Simulation summary

At the HSE06-D3(BJ)//r²SCAN+rVV10 with a CCSD(T) cluster correction level, the etch step (*O)3SiF + HF(g) + HF(g) → (*O)2SiF2 + *OH + HF(g) (HF breaking the Si-O back bond, with a second HF as the proton's relay) on α-quartz SiO2(10-10) with 7.6 vicinal silanols per nm² (1.31 nm² cell) (remark: not checked against measurements; the reference surface relaxed to a lower form) shows an E_coads (both molecules before reaction, negative when bound) of -1.20 eV, an overall reaction energy (isolated reactants to isolated products) of 0.21 eV and a relative energy of the adsorbed product state (separated reactants = 0) of -0.01 eV.
According to RPBE//r²SCAN+rVV10, the etch step (*Ge)GeF3 + HF(g) + HF(g) → *GeH + GeF4(g) + HF(g) (HF breaking the last Ge-Ge back bond, with a second HF as the proton's relay; once the site has reacted with 2 HF) on H-terminated Ge(111) (one H per surface Ge atom) (1.25 nm² cell) (remark: not checked against measurements) has an E_coads (both molecules before reaction, negative when bound) of -0.31 eV and a net energy change from separated reactants to separated products at the best site located of -0.22 eV.
According to ωB97M-V//r²SCAN+rVV10, the etch step (*N)3Si(NH2) + HF(g) + HF(g) → (*N)2SiF(NH2) + *NH + HF(g) (HF breaking the Si-N back bond, with a second HF as the proton's relay) on amorphous Si3N4 with 4.3 NH2 and 4.3 NH per nm² (at a site where one Si atom starts bonded to N at 1.73, N at 1.73, N at 1.79, N at 1.79 Å, 1.16 nm² cell) (remark: not checked against measurements; a proton is already shared or passed in the adsorbed state; one patch of a glass that a learned potential made; one site of one small amorphous model; the surface is metastable, as it has a lower form) has an E_coads of both molecules before reaction (negative if bound) of -1.63 eV.
At the r²SCAN+rVV10 level, the etch step (*Ge)2(*GeH)Si(OH) + HF(g) + HF(g) → (*Ge)2(*GeH)SiF + HF(g) + H2O(g) (HF replacing OH, with a second HF as the proton's relay) on Si0.5Ge0.5(100) with coadsorbed OH (on every dimer Si) and H (on every dimer Ge) in an alternating-side pattern along the row (at the Si that starts bonded to O at 1.66, Ge at 2.39, Ge at 2.39 and Ge at 2.46 Å, whose 1.66 Å bond breaks, 1.22 nm² cell) (remark: not checked against measurements; one random arrangement of the alloy) shows an E_coads (both molecules before reaction, negative when bound) of -1.43 eV.
According to HSE06-D3(BJ)//r²SCAN+rVV10, the etch step *Zn + *SH + HF(g) + H2O(g) → *Zn-F + H2O(g) + H2S(g) (HF turning SH into H2S, with H2O as the proton's relay) on zinc-blende ZnS (110) carrying a H2S per top Zn, a third of them as dissociated SH and H (1.22 nm² cell) (remark: not checked against measurements; the reference surface relaxed to a lower form) has an E_coads of both molecules before reaction (negative if bound) of -1.10 eV and a minimum ΔE_rxn over the sites sampled (separated reactants → separated products) of 0.37 eV.